{"formula": "hexagonal ZnCsSb", "sg": "P6_3/mmc, hexagonal", "case": "temperature: 600, bands: hse06, carriers: holes, doping: 19", "xc": "phonons at Γ and the response to a field (r²SCAN+rVV10)", "static dielectric constant εs (AMSET input)": 12.6, "effective polar phonon energy [meV]": 13}
{"formula": "hexagonal AlTe", "sg": "P6_3/mmc, hexagonal", "case": "temperature: 300, bands: hse06, carriers: electrons, doping: 19", "xc": "phonons at Γ and the response to a field (r²SCAN+rVV10)", "static dielectric constant εs (AMSET input)": 8.5, "effective polar phonon energy [meV]": 36}
{"formula": "monoclinic As2Te2Se", "sg": "P2_1/c, monoclinic", "case": "temperature: 600, bands: hse06, carriers: electrons, doping: 19", "xc": "phonons at Γ and the response to a field (r²SCAN+rVV10)", "static dielectric constant εs (AMSET input)": 15.6, "effective polar phonon energy [meV]": 14}
{"formula": "Mg2HgTe3", "sg": "Fdd2", "case": "temperature: 900, bands: hse06, carriers: holes, doping: 19", "xc": "phonons at Γ and the response to a field (r²SCAN)", "static dielectric constant εs (AMSET input)": 10.8, "effective polar phonon energy [meV]": 16}
{"formula": "monoclinic AuAgAs2Te2", "sg": "Cc, monoclinic", "case": "temperature: 600, bands: hse06, carriers: holes, doping: 19", "xc": "phonons at Γ and the response to a field (r²SCAN+rVV10)", "static dielectric constant εs (AMSET input)": 25.0, "effective polar phonon energy [meV]": 12}
{"formula": "tetragonal LaPb4TlSe6", "sg": "I4_1/amd, tetragonal", "case": "temperature: 600, bands: hse06, carriers: holes, doping: 19", "xc": "phonons at Γ and the response to a field (r²SCAN+rVV10)", "static dielectric constant εs (AMSET input)": 82.6, "effective polar phonon energy [meV]": 16}
{"formula": "trigonal PbSrTl2Si2Te6", "sg": "P-31c, trigonal", "case": "temperature: 600, bands: hse06, carriers: electrons, doping: 19", "xc": "phonons at Γ and the response to a field (r²SCAN+rVV10)", "static dielectric constant εs (AMSET input)": 17.7, "effective polar phonon energy [meV]": 12}
{"formula": "CdSb2", "sg": "I4122", "case": "temperature: 600, bands: hse06, carriers: holes, doping: 19", "xc": "phonons at Γ and the response to a field (r²SCAN+rVV10)", "static dielectric constant εs (AMSET input)": 26.5, "effective polar phonon energy [meV]": 9}
{"formula": "rhombohedral HfCdN2", "sg": "R-3m, rhombohedral", "case": "temperature: 600, bands: hse06, carriers: holes, doping: 19", "xc": "phonons at Γ and the response to a field (r²SCAN)", "static dielectric constant εs (AMSET input)": 65.9, "effective polar phonon energy [meV]": 72}
{"formula": "orthorhombic In2S3", "sg": "Fddd, orthorhombic", "case": "temperature: 300, bands: hse06, carriers: electrons, doping: 19", "xc": "phonons at Γ and the response to a field (r²SCAN)", "static dielectric constant εs (AMSET input)": 24.6, "effective polar phonon energy [meV]": 30}
{"formula": "cubic BiAuBa2", "sg": "Fm-3m, cubic", "xc": "phonons at Γ and the response to a field (r²SCAN+rVV10)", "static dielectric constant εs (AMSET input)": 28.4, "effective polar phonon energy [meV]": 12}
{"formula": "orthorhombic WLuB4", "sg": "Pbam, orthorhombic", "case": "temperature: 600, bands: hse06, carriers: holes, doping: 19", "xc": "phonons at Γ and the response to a field (r²SCAN)", "static dielectric constant εs (AMSET input)": 36.1, "effective polar phonon energy [meV]": 23}
{"formula": "half-Heusler SnNiTi", "xc": "phonons at Γ and the response to a field (r²SCAN)", "static dielectric constant εs (AMSET input)": 28.5, "effective polar phonon energy [meV]": 36}
{"formula": "orthorhombic CuAgB2Se4", "sg": "P222_1, orthorhombic", "case": "temperature: 900, bands: hse06, carriers: electrons, doping: 19", "xc": "phonons at Γ and the response to a field (r²SCAN)", "static dielectric constant εs (AMSET input)": 10.2, "effective polar phonon energy [meV]": 29}
{"formula": "KLaSn3Te5", "sg": "R3m", "case": "temperature: 600, bands: hse06, carriers: electrons, doping: 19", "xc": "phonons at Γ and the response to a field (r²SCAN+rVV10)", "static dielectric constant εs (AMSET input)": 43.9, "effective polar phonon energy [meV]": 16}
{"formula": "orthorhombic Sn3CsSb3", "sg": "Pnma, orthorhombic", "case": "temperature: 900, bands: hse06, carriers: electrons, doping: 19", "xc": "phonons at Γ and the response to a field (r²SCAN)", "static dielectric constant εs (AMSET input)": 14.9, "effective polar phonon energy [meV]": 9}
{"formula": "Bi4CuGeIr7Te3Se8", "sg": "R3", "case": "temperature: 600, bands: hse06, carriers: electrons, doping: 19", "xc": "phonons at Γ and the response to a field (r²SCAN)", "static dielectric constant εs (AMSET input)": 31.4, "effective polar phonon energy [meV]": 9}
{"formula": "orthorhombic Bi2Ga2NaKSb6", "sg": "Pmn2_1, orthorhombic", "case": "temperature: 600, bands: hse06, carriers: electrons, doping: 19", "xc": "phonons at Γ and the response to a field (r²SCAN+rVV10)", "static dielectric constant εs (AMSET input)": 17.9, "effective polar phonon energy [meV]": 14}
{"formula": "orthorhombic Sn4GaInK2", "sg": "P2_12_12_1, orthorhombic", "xc": "phonons at Γ and the response to a field (r²SCAN+rVV10)", "static dielectric constant εs (AMSET input)": 22.0, "effective polar phonon energy [meV]": 8}
{"formula": "monoclinic Ga2Ag2TeS3", "sg": "C2, monoclinic", "xc": "phonons at Γ and the response to a field (r²SCAN)", "static dielectric constant εs (AMSET input)": 10.1, "effective polar phonon energy [meV]": 31}
{"formula": "cubic Sn2Sr6NH", "sg": "Fm-3m, cubic", "case": "temperature: 600, bands: hse06, carriers: holes, doping: 19", "xc": "phonons at Γ and the response to a field (r²SCAN)", "static dielectric constant εs (AMSET input)": 30.1, "effective polar phonon energy [meV]": 19}
{"formula": "In2Al2GeTe4", "sg": "C2", "case": "temperature: 600, bands: hse06, carriers: electrons, doping: 19", "xc": "phonons at Γ and the response to a field (r²SCAN+rVV10)", "static dielectric constant εs (AMSET input)": 11.8, "effective polar phonon energy [meV]": 22}
{"formula": "monoclinic In2Se3", "sg": "C2, monoclinic", "case": "temperature: 600, bands: hse06, carriers: electrons, doping: 19", "xc": "phonons at Γ and the response to a field (r²SCAN+rVV10)", "static dielectric constant εs (AMSET input)": 23.0, "effective polar phonon energy [meV]": 17}
{"formula": "SiC4", "sg": "Pn-3m", "case": "temperature: 900, bands: hse06, carriers: holes, doping: 19", "xc": "phonons at Γ and the response to a field (r²SCAN)", "static dielectric constant εs (AMSET input)": 4.6, "effective polar phonon energy [meV]": 72}